* 2H-aluminum nitride, nearest-neighbor V_Al–V_N pair, charge +1, spin 1/2, about C1 symmetry, nucleus: Al with 4 N at 1.86 to 1.89 Å, 1.86 Å from the atom with the most spin: PBEsol on HSE06 geometries ²⁷Al quadrupolar coupling constant -3.35 MHz, Voronoi spin population of the atom 0.003 electrons